Computed values

[r2SCAN+rVV10] Si(111):H with one H per top Si, etch step (*Si)3SiH + F2(g) → (*Si)3SiF + HF(g) (F2 replacing H), 1.15 nm² surface cell (remark: this method missed its lab check on barriers; a lower path may exist; no saddle was found): activation barrier (from the start of the path) = 0.00 eV, overall barrier (largest rise from any state to a later one, desorption included) = 0.14 eV
[ωB97M-V//r2SCAN+rVV10] non-crystalline SiO2 with 4.1 surface OH per nm², reaction O-H* + O-AlMeCl* → (O)2AlCl* + CH4 (later ligand exchange; following O-H* + AlMe2Cl → O-AlMeCl* + CH4; the grafted Al is bonded to one O and one OH of the surface), 1.45 nm² surface cell (remark: r2SCAN+rVV10 missed its lab check on barriers; one patch of a glass that a learned potential made): activation barrier = 1.45 eV, reverse barrier (from the adsorbed products) = 1.66 eV
[optB88-vdW//r2SCAN+rVV10] amorphous Si3N4 with 4.3 F and 4.3 NH per nm², reaction F* + aniline → NHPh* + HF, 1.16 nm² cell (remark: r2SCAN+rVV10 missed its lab check on barriers; its edge-sharing tetrahedra may be unusually reactive; one patch of a glass that a learned potential made; the slab has a lower form): activation barrier (from the adsorbed state) = 1.48 eV, transition-state energy (relative to the separated reactants) = 0.50 eV
[HSE06-D3(BJ)//r2SCAN+rVV10] otherwise H-covered Si(001)-2×1 with rebonded SB steps, reaction PH3(g) → PH2* + H* (dissociative adsorption) at two neighbouring rebonded atoms at a step's foot (bare Ge and bare Ge), 4.73 nm² cell (remark: r2SCAN+rVV10 missed its lab check on barriers): activation barrier (from the adsorbed state) = 0.26 eV, transition-state energy (relative to the separated reactants) = -0.84 eV, reverse barrier = 1.27 eV